First-principles data

Q: What does r²SCAN+rVV10 give for silicon-doped Hf0.5Zr0.5O2, monoclinic P21/c polymorph, 6.25% cation-site doping (clamped to the polar phase's (001) plane at +2% biaxial strain, in its own lowest orientation, one quasi-random Hf15Zr15Si2O64 cell)?
A: The mean q_B(Si) is 3.29 e, the mean q_B(Hf) is 2.72 e, the mean q_B(Zr) is 2.68 e and the mean q_B(O) is -1.37 e.